DFT results

Crystal & Space group & Functional & Result \\
\hline
RbTl$_{2}$YCl$_{6}$ & R3, rhombohedral & DFT-HSE06 & calculated direct band gap 5.43 eV; calculated band gap with SOC 4.92 eV; calculated lowest direct bandgap including spin-orbit interaction 5.06 eV \\
Fr$_{2}$(NH$_{3}$)H$_{2}$ & Cm, monoclinic & DFT-r2SCAN & hole eff. mass (6° from [101]) 0.67 mₑ; valence-band hole effective mass at an angle of 24° to c 1.8 mₑ; effective mass of holes in the b direction 2.7 mₑ \\